First-principles data

When orthorhombic NbTiFe (Imma) is calculated with PBEsol, the calculated E_gap is 0.0 eV.
When rhombohedral In3Al4P4As3 (R3m) is calculated with DD-r2SCANH, the calculated E_gap is 1.8 eV.
When O1-NiO2 (P-3m1) is calculated with HSE06+D3, the calculated E_gap is 2.7 eV.
We ran LDA on orthorhombic TaCoNi2 (Fmmm) and found that its calculated E_gap is 0.0 eV.